Computed values

When a neutral H interstitial (H_i) in Y3PtPd2In3 in P31m, No. 157 (27 atoms per supercell, pure elements as reference) is calculated with r2SCAN+SOC (remark: doubtful: it includes the strain energy of another functional's geometry), the defect formation enthalpy ΔHf is -0.51 eV.
We ran r2SCAN+SOC on a K dopant on a La site (K_La) (15-fold site) in La3Cu in Pnma, No. 62 (substitution level 1/24) (remark: doubtful: it includes the strain energy of another functional's geometry) and found that its ΔE_sub is 1.45 eV.
When an Ir dopant on a Li site (Ir_Li) (3-fold site) in anticotunnite Li2O (6.25% Ir-doped) is calculated with r²SCAN, the a is 5.205 angstrom, the b is 3.056 angstrom, the lattice parameter c is 6.355 angstrom, the doped-site bond distance d_avg, averaged over the 3 nearest neighbours is 2.126 angstrom and the change in cell volume per atom is 10.20 %.
We ran PBEsol+D3(BJ)-ATM on an Ag dopant on an Au site (Ag_Au) in Au2Cu in I4/mmm, No. 139 (substitution level 1/18) and found that its ΔE_sub is 0.04 eV.
When a C dopant on a P site (C_P) (site 4 of 4) in In2Ga3P4Sb in Cm, No. 8 (substitution level 1/12) is calculated with r²SCAN, the ΔE_sub is 3.00 eV.
We ran r²SCAN on Zn substituting for Sn in Ba2Ga3Sn in Pmm2 (1 in 4) and found that its near-Fermi-level density of states (DOS, window half-width ≈ 0.4 eV) is 0.487 states/eV per atom.
We ran r2SCAN+rVV10 on Zn3Cd3Sn5GeAs12 in P1, No. 1 (remark: doubtful: it includes the strain energy of another functional's geometry) and found that its mixing enthalpy with respect to P1 ZnCdGe2As4 and P1 ZnCdSn2As4 is 4.378 meV atom⁻¹.
When a Ge dopant on a Fe site (Ge_Fe) (next to 8 Fe) in Fe11Si5 in Pm-3m, No. 221 (substitution level 1/22) is calculated with PBEsol+DMFT, the largest long-lived d-shell local moment in the paramagnetic state is 2.373 μ_B and the max. d-shell μ_inst is 2.626 μ_B.